Simulation summary

rhombohedral Bi₂SSeTe (space group R3m, #160) by PBE+D3(BJ) => volume 28.9 Å³/atom
monoclinic C₃Hf₂Ti (space group P2/m, #10) by DFT (PBEsol) => volume 11.5 Å³/atom
rhombohedral Co₁₅Ga₂Pr₂ (space group R3̄m, #166) by DFT (PBE) => volume 13.4 Å³/atom
monoclinic O₅SiW (space group Pm, #6), +1.5% biaxial strain in the (001) plane by DFT (PBEsol) => volume 13.9 Å³/atom